DFT results

formula & system & theory & remark & reaction energy for chemisorption from the gas, with reaction at the surface (negative = exothermic) [eV] \\
\hline
C$_2$H$_4$ adsorption on OH- and H-covered Si(100)-2×1, one OH and one H per dimer, all OH on the same side of the row & coverage 0.85 per nm², reacted: 2 of its C on 1 Si, inserted into a surface bond, and in the surface 1 Si-Si bond opened & rev-vdW-DF2//r2SCAN+rVV10 & not checked against measurements; other products may be lower & -1.20 \\
HI adsorbed on OH-terminated amorphous Al$_2$O$_3$ (7.2 OH nm⁻²) & coverage 0.90 per nm², reacted: split into I (unbound) and H (on O), 1 I-H bond opened & HSE06-D3//r2SCAN+rVV10 & not checked against measurements; one small patch, and a learned potential made the glass; the surface is metastable, as it has a lower form; other products may be lower & -1.62 \\